DFT results

Zr3Fe8Si (space group R3m)
functional: HSE06
theoretical band gap: 0.0 eV